Calculated properties

HSE06 gives orthorhombic RbIn3O5 (Pnma) a HSE06 BTE mean free path Λ_50 at 50% thermal conductivity accumulation at 300 K of 8.1 nm and a proportion of heat-carrying phonon scattering due to 4-phonon interactions at 300 K (Peierls-Boltzmann equation, HSE06 hybrid functional) of 16.9 %.

HSE06 gives MgHg4Te5 (I-4m2) a HSE06 BTE mean free path Λ_50 at 50% thermal conductivity accumulation at 300 K of 52.2 nm and a proportion of heat-carrying phonon scattering due to 4-phonon interactions at 300 K (Peierls-Boltzmann equation, HSE06 hybrid functional) of 36.2 %.

HSE06 gives wolframite-type MnMoO4 (P2/c) a HSE06 BTE mean free path Λ_50 at 50% thermal conductivity accumulation at 300 K of 4.9 nm and a proportion of heat-carrying phonon scattering due to 4-phonon interactions at 300 K (Peierls-Boltzmann equation, HSE06 hybrid functional) of 7.6 %.

HSE06 gives monoclinic BaCrTeO6 (C2) a HSE06 BTE mean free path Λ_50 at 50% thermal conductivity accumulation at 300 K of 16.2 nm and a proportion of heat-carrying phonon scattering due to 4-phonon interactions at 300 K (Peierls-Boltzmann equation, HSE06 hybrid functional) of 4.8 %.

HSE06 predicts that orthorhombic La2TiO5 (Pnma) has a HSE06 BTE mean free path Λ_50 at 50% thermal conductivity accumulation at 300 K of 19.7 nm and a proportion of heat-carrying phonon scattering due to 4-phonon interactions at 300 K (Peierls-Boltzmann equation, HSE06 hybrid functional) of 10.2 %.

HSE06 predicts that monoclinic ScV2O6 (Cm) has a HSE06 BTE mean free path Λ_50 at 50% thermal conductivity accumulation at 300 K of 5.4 nm and a proportion of heat-carrying phonon scattering due to 4-phonon interactions at 300 K (Peierls-Boltzmann equation, HSE06 hybrid functional) of 16.3 %.

HSE06 predicts that orthorhombic Y3O4Cl (Cmcm) has a HSE06 BTE mean free path Λ_50 at 50% thermal conductivity accumulation at 300 K of 5.7 nm, a HSE06-BTE average κ_lat at 300 K with no isotope scattering of 3.91 W/mK and a proportion of heat-carrying phonon scattering due to 4-phonon interactions at 300 K (Peierls-Boltzmann equation, HSE06 hybrid functional) of 15.4 %.

HSE06 predicts that triclinic Cr3(P2O7)2 (P-1) has a HSE06 BTE mean free path Λ_50 at 50% thermal conductivity accumulation at 300 K of 84.7 nm and a proportion of heat-carrying phonon scattering due to 4-phonon interactions at 300 K (Peierls-Boltzmann equation, HSE06 hybrid functional) of 11.7 %.

HSE06 gives orthorhombic MgVO3 (Cmcm) a HSE06 BTE mean free path Λ_50 at 50% thermal conductivity accumulation at 300 K of 85.6 nm, a proportion of heat-carrying phonon scattering due to 4-phonon interactions at 300 K (Peierls-Boltzmann equation, HSE06 hybrid functional) of 17.4 % and a fraction of bulk lattice thermal conductivity retained at a grain size of 50 nm at 300 K (HSE06) of 45.2 %.

HSE06 gives monoclinic Mn2CrSbO6 (P21/c) a HSE06 BTE mean free path Λ_50 at 50% thermal conductivity accumulation at 300 K of 44.2 nm and a proportion of heat-carrying phonon scattering due to 4-phonon interactions at 300 K (Peierls-Boltzmann equation, HSE06 hybrid functional) of 23.5 %.

HSE06 gives tetragonal BeCdGe2As4 (I-42m) a HSE06 BTE mean free path Λ_50 at 50% thermal conductivity accumulation at 300 K of 242.5 nm, a proportion of heat-carrying phonon scattering due to 4-phonon interactions at 300 K (Peierls-Boltzmann equation, HSE06 hybrid functional) of 9.9 % and a HSE06 isotope effect P = κ_pure/κ_nat − 1 on the lattice thermal conductivity at 300 K of 3.9 %.

HSE06 predicts that CuCr2O4 (I41/amd) has a HSE06 BTE mean free path Λ_50 at 50% thermal conductivity accumulation at 300 K of 17.6 nm and a proportion of heat-carrying phonon scattering due to 4-phonon interactions at 300 K (Peierls-Boltzmann equation, HSE06 hybrid functional) of 7.0 %.

HSE06 predicts that hexagonal ordered Sc1.5Al0.5N (P63/mmc) has a HSE06 BTE mean free path Λ_50 at 50% thermal conductivity accumulation at 300 K of 28.7 nm and a proportion of heat-carrying phonon scattering due to 4-phonon interactions at 300 K (Peierls-Boltzmann equation, HSE06 hybrid functional) of 6.9 %.

HSE06 gives rhombohedral Sc2GeSe (R-3m) a HSE06 BTE mean free path Λ_50 at 50% thermal conductivity accumulation at 300 K of 21.7 nm and a proportion of heat-carrying phonon scattering due to 4-phonon interactions at 300 K (Peierls-Boltzmann equation, HSE06 hybrid functional) of 8.8 %.

HSE06 predicts that grattarolaite (Fe3O3(PO4)) has a HSE06 BTE mean free path Λ_50 at 50% thermal conductivity accumulation at 300 K of 25.3 nm, a proportion of heat-carrying phonon scattering due to 4-phonon interactions at 300 K (Peierls-Boltzmann equation, HSE06 hybrid functional) of 23.7 % and a HSE06 isotope effect P = κ_pure/κ_nat − 1 on the lattice thermal conductivity at 300 K of 0.14 %.

HSE06 predicts that orthorhombic Fe2AlO2(BO3) (Pbam) has a HSE06 BTE mean free path Λ_50 at 50% thermal conductivity accumulation at 300 K of 16.2 nm and a proportion of heat-carrying phonon scattering due to 4-phonon interactions at 300 K (Peierls-Boltzmann equation, HSE06 hybrid functional) of 5.3 %.